Computed values

RPA@r2SCAN gives rhombohedral Au (space group R-3m, no. 166) an energy relative to the fcc structure of 19.32 meV/atom.